DFT results

Within r²SCAN+rVV10 on rev-vdW-DF2 geometries, an ordered monolayer of the alkyne C12H5F17 (R-C≡CH → RCC* + ½ H2, R = 1H,1H,2H,2H-perfluorodecyl) on bare (111)-oriented copper surface (packing density 3.64 molecules/nm², 2 per supercell) (remark: this kind of calculation missed its lab check; such changes were mostly too negative) is found to have a work-function modification Δϕ due to the coating of -0.16 eV.